DFT results

At the DFT-r2SCAN level, Sr$_{2}$Ag$_{2}$In$_{3}$ (space group No. 12) shows a mean atoms-in-molecules (AIM) basin volume for Sr of 21.5 Å3, a mean atoms-in-molecules (AIM) basin volume for Ag of 27.1 Å3 and a mean atoms-in-molecules (AIM) basin volume for In of 30.6 Å3. According to r²SCAN+U+rVV10, KMnBr$_{4}$ (space group No. 2) has a splitting between the top valence band and the next same-spin band of 0.06 eV. According to DFT-r2SCAN, LiAs (space group No. 14) has a compression modulus of 34 GPa. According to DFT-r2SCAN, SrMgAu$_{2}$Zn$_{2}$ (space group No. 164) has a Sr 4d projected DOS at the Fermi level (states/eV per Sr atom) of 0.56, an Au 5d projected DOS at the Fermi level (states/eV per Au atom) of 0.055 and a Zn 3d projected DOS at the Fermi level (states/eV per Zn atom) of 0.005. According to DFT-r2SCAN, BaAgAu2Ga2 (space group P-3m1) has a resistivity–mean free path product along the worst axis of 191 ×10⁻¹⁶ Ω m². At the DFT-r2SCAN level, the 193Ir Mössbauer parameters of CrIrSbO$_{6}$ (space group No. 102) shows an isomeric shift of iridium referred to Ir metal of -1.10 mm/s. At the DFT-r2SCAN level, HfFeCoB$_{2}$ (space group No. 119) shows a formation energy per atom of -0.6 eV per atom. At the DFT-r2SCAN level, B2 NdZn shows a reflectance at a wavelength of 450 nm of 54 %, a reflectance at a wavelength of 550 nm of 54 %, a reflectance at a wavelength of 633 nm of 56 % and a reflectance at a wavelength of 650 nm of 57 %. According to r²SCAN+rVV10, Ba$_{2}$WS$_{5}$ (space group No. 107) has an electron effective mass m* of 0.88 m_0. At the r²SCAN+rVV10 level, Bi$_{2}$SbAs (space group No. 160) shows a free-carrier plasma frequency of 2.17 eV, a Fermi-surface rms average of v$_{F}$ of 6.12 ×10⁵ m/s, a λ × ρ$_{0}$ of 69.2 ×10⁻¹⁶ Ω m², a lowest free-carrier plasma energy of 1.99 eV, a ħω_p (max) of 2.25 eV and a resistivity–mean free path product along the best axis of 64.4 ×10⁻¹⁶ Ω m². At the DFT-r2SCAN level, Ti$_{3}$ZnCN (space group No. 164) shows a mean atoms-in-molecules (AIM) basin volume for Ti of 9.3 Å3, a mean atoms-in-molecules (AIM) basin volume for Zn of 21.3 Å3, a mean atoms-in-molecules (AIM) basin volume for C of 12.7 Å3 and a mean atoms-in-molecules (AIM) basin volume for N of 11.5 Å3. At the DFT-r2SCAN level, MgIr$_{2}$Zn$_{3}$Si$_{2}$ (space group No. 156) shows an Ir–Si nearest-neighbor distance of 2.35 Å, a closest Zn–Zn contact distance of 2.64 Å and a Mg–Zn nearest-neighbor distance of 2.70 Å. At the DFT-r2SCAN level, ScPd2Au (space group P4/mmm) shows a real permittivity ε′ at 633 nm of 13 and an ε$_{2}$ at 633 nm of 37. According to r²SCAN+rVV10, HgPdCl$_{6}$ (space group No. 163) has an energy above the convex hull of 6 meV/atom, a cohesive energy (E$_{coh}$) of 2.32 eV per atom, a theoretical density of 4.32 g/cc and a formation energy E$_{f}$ calculated with spin–orbit coupling (SOC) of -0.688 eV per atom. According to DFT-r2SCAN, Ba2RhGa3 (space group P63/mmc) has a main component V$_{zz}$ of the EFG tensor at Ba of 4.45 ×10²¹ V/m², a quadrupole asymmetry parameter for barium of 0.00, an absolute value of eQV_zz/h at the barium nucleus of 25.4 MHz, a highest-frequency Ba NQR line of 12.7 MHz, a main component V$_{zz}$ of the EFG tensor at Rh of -5.94 ×10²¹ V/m² and a quadrupole asymmetry parameter for rhodium of 0.00. According to DFT-r2SCAN, Fe$_{5}$Co$_{2}$ (space group No. 12) has an average partial charge on iron by Bader partitioning of 0.05 e and an average partial charge on cobalt by Bader partitioning of -0.14 e. At the r²SCAN + SOC level, CdZnTiO$_{4}$ (space group No. 63) shows a spin splitting ΔE$_{VB}$ of 0.00 meV, a coefficient α of the SOC-induced valence-band spin splitting of 0.00 eV Å, a SOC-induced conduction-band spin splitting of 0.00 meV and a conduction-band spin-splitting coefficient α of 0.00 eV Å. At the DFT-r2SCAN level, MgAg$_{5}$Al$_{2}$ (space group No. 139) shows a compression modulus of 101 GPa. At the DFT-HSE06 level, YAlSe$_{3}$ (space group No. 8) shows a computed E$_{g}$^dir of 2.07 eV and a computed E$_{g}$^SOC of 1.97 eV. At the r²SCAN+rVV10 level, K2PtCl4 (space group P4/mmm) shows a Pt–Cl nearest-neighbor distance of 2.31 Å and a K–Cl nearest-neighbor distance of 3.19 Å. According to DFT-r2SCAN, Sc4Au2ZnGa (space group R-3m) has an abs. cross section per particle volume (small sphere in water, 400–700 nm) of 17 μm²/μm³ and an abs. cross section per particle volume (small sphere in water, 700–1350 nm) of 11 μm²/μm³. At the DFT-r2SCAN level, LaScNi$_{2}$ (space group No. 166) shows a resistivity–mean free path product along the worst axis of 16.3 ×10⁻¹⁶ Ω m². At the DFT-r2SCAN level, Mo$_{2}$FeNi$_{3}$ (space group No. 194) shows a reflectance at a wavelength of 450 nm of 64 %, a reflectance at a wavelength of 550 nm of 63 %, a reflectance at a wavelength of 633 nm of 65 % and a reflectance at a wavelength of 650 nm of 66 %. According to DFT-r2SCAN, Pd$_{2}$Si (space group No. 166) has a formation energy per atom of -0.6 eV per atom. When Pd2Si (P-62m) is measured, the formation enthalpy is -240 kJ/mol (298 K). According to r²SCAN shifted to the HSE06 gap, YBiHgO4 (space group C2/m) has a static index of refraction (electronic only) of 2.26, an optical dielectric constant of 5.12, a refractive index n (λ = 589 nm) of 2.36, a long-wavelength birefringence of 0.217, a birefringence at 589 nm of 0.263 and a constringence of 16. At the DFT-r2SCAN level, Sc$_{3}$RuPd$_{2}$Ga$_{3}$ (space group No. 189) shows a main component V$_{zz}$ of the EFG tensor at Sc of 0.75 ×10²¹ V/m², a quadrupole asymmetry parameter for scandium of 0.86, an absolute value of eQV_zz/h at the scandium nucleus of 4.01 MHz, a highest-frequency Sc NQR line of 0.790 MHz, a main component V$_{zz}$ of the EFG tensor at Ru of 9.95 ×10²¹ V/m² and a quadrupole asymmetry parameter for ruthenium of 0.00. According to r²SCAN+rVV10, AgMg$_{3}$Cl$_{8}$ (space group No. 12) has an average spin moment per Ag atom including induced moments of 1 μ_B. According to r²SCAN+rVV10 shifted to the HSE06 gap, K$_{4}$AuI$_{3}$ (space group No. 65) has a static index of refraction (electronic only) of 1.84, an optical dielectric constant of 3.37, a refractive index n (λ = 589 nm) of 1.91, a long-wavelength birefringence of 0.005, a birefringence at 589 nm of 0.012 and a constringence of 15. At the r²SCAN+U level, Sr3Fe2TiO9 (space group P4/mmm) shows a free-carrier plasma frequency of 2.26 eV, a Fermi-surface rms average of v$_{F}$ of 5.91 ×10⁵ m/s, a λ × ρ$_{0}$ of 61.7 ×10⁻¹⁶ Ω m², a lowest free-carrier plasma energy of 1.23 eV, a ħω_p (max) of 2.62 eV and a resistivity–mean free path product along the best axis of 48.2 ×10⁻¹⁶ Ω m². According to DFT-r2SCAN, CrV4S8 (space group P63/mmc) has a main component V$_{zz}$ of the EFG tensor at Cr of -1.52 ×10²¹ V/m², a quadrupole asymmetry parameter for chromium of 0.01, an absolute value of eQV_zz/h at the chromium nucleus of 5.51 MHz and a highest-frequency Cr NQR line of 2.76 MHz. According to DFT-r2SCAN, Ba$_{2}$Pd$_{2}$Pt (space group No. 71) has an imaginary part of the interband dielectric function at 0.5 eV of 42, an imaginary part of the interband dielectric function at 0.75 eV of 30, an imaginary part of the interband dielectric function at 1 eV of 24, an imaginary part of the interband dielectric function at 1.25 eV of 18, an imaginary part of the interband dielectric function at 1.5 eV of 14 and an imaginary part of the interband dielectric function at 2 eV of 12. At the r²SCAN shifted to the HSE06 gap level, Ca$_{2}$BiRhO$_{6}$ (space group No. 14) shows an index of refraction for c-polarized light (589 nm) of 3.99, an index of refraction for b-polarized light (589 nm) of 4.29 and a refractive index n at 589 nm for polarisation normal to (100) of 4.41.